Simulation summary

Compound  Space group  System  Method  Remark  Result
trigonal ordered Mg₀.₁₂₅Cd₀.₅Zn₀.₃₇₅S  P3m1  -  PET-OMat-S (machine-learned potential)  -  stiffness matrix element C44 19.05 GPa; Poisson's ratio (Hill) 0.332
monoclinic Zn₆STe₅  Pm  neutral antisite S on the Te sublattice (site 1 of 5), 24-atom host supercell  DSH  -  calculated maximum bandgap in the neighbourhood of the Fermi energy 1.980 eV; calculated energy separation between the highest filled and lowest empty states 1.980 eV
orthorhombic lanthanum zirconium silicide LaZr₇Si₄  Imma  long dopant–dopant distance  rev-vdW-DF2  doubtful: it includes the strain energy of another functional's geometry  pair binding energy (negative = bound) -0.138 eV
orthorhombic potassium rubidium gold bromide K₂RbAuBr₂  Imm2  -  DFT-HSE06  -  incompressibility 12 GPa
cubic MgAuIn intermetallic  F4̄3m  (110) facet, thickness t = 6.8 Å  DFT-r2SCAN  -  DOS near EF (about ±0.2 eV) 0.540 states/eV per atom
CaMgP2TeSe5  P1  -  HSE06+D3  -  mean nearest-neighbour distance of Te 2.418 Å
tetragonal In₃SbSe₂  I4/mmm  neutral antisite Sb on the In sublattice (next to 1 Sb and 5 Se), 30-atom supercell, elemental reference states  DFT-PBEsol  -  energy of formation 0.80 eV
hexagonal Hf₆RhSn₂ intermetallic  P6̄2m  -  MS0  -  DOS near EF (about ±0.4 eV) 0.812 states/eV per atom
monoclinic tantalum palladium sulfide Ta₂PdS₆  C2/m  Se at the S position (site 2 of 3), 1-in-18 replacement  r²SCAN+D3(BJ)-ATM  -  substitutional energy 0.42 eV
orthorhombic lanthanum copper oxide La₂Cu₂O₅  Pbam  As at the Cu position, 1-in-8 replacement  TM  -  DOS near EF (about ±0.4 eV) 0.203 states/eV per atom
hexagonal TbPt₂In intermetallic  P6₃/mmc  -  DFT-r2SCAN  -  calculated Eg 0.00 eV
cubic aluminum arsenide  -  Bi at the As position, 1-in-27 replacement  r²SCAN+D3(BJ)-ATM  -  substitutional energy 1.79 eV
orthorhombic niobium molybdenum silicide Nb₂Mo₃Si₁₀  Fmmm  -  DFT-PBEsol  -  formation energy per atom -0.58 eV atom⁻¹
monoclinic tantalum platinum telluride TaPtTe₅  P2₁/m  neutral Te vacancy (2-fold site), 28-atom host supercell  HSE06+D3(BJ)  -  DOS near EF (about ±0.4 eV) 0.264 states/eV per atom
V4WRu  P4/mmm  -  DFT-PBEsol  -  formation energy per atom -0.22 eV atom⁻¹
InGeS3  P-31m  sheet, 4 layers  r²SCAN+D3(BJ)-ATM  -  electron affinity χ 4.76 eV
triclinic ordered Ba₁.₅Sr₀.₅Cu₂O₃  P1  -  MACE-MPA-0+D3(BJ) (machine-learned potential)  -  incompressibility 48 GPa
orthorhombic cobalt gallium boride Co₅GaB₂  Immm  -  HSEsol  doubtful: it relaxed to a cell whose proportions differ from the given one's by over 8%  volume 10.0 A^3/atom
W2Mo3S2Se8  Cm  -  HSE12s  -  hole conductivity effective mass (directional harmonic mean) 0.768 m_e
monoclinic BaCu₆SeTe₆  P2  Bi at the Te position (site 2 of 4), 1-in-12 replacement  DFT-HSE06  -  calculated energy separation between the highest filled and lowest empty states 0.000 eV
tetragonal LaYAgZn intermetallic  P4mm  (110) facet, thickness t = 5.1 Å  HISS+SOC  -  DOS near EF (about ±0.2 eV) 0.971 states/eV per atom
hexagonal ThPtIn intermetallic  P6̄2m  (101̄0) facet, thickness t = 6.5 Å  r²SCAN+SOC  -  work function Φ 3.15 eV
tetragonal Ta₅Mo₄ intermetallic  I4/mmm  -  EAM (force field)  -  incompressibility 219 GPa
tetragonal LiAgAlGaS₄  I4̄  -  rSCAN  -  conduction-band effective mass 0.29 m_e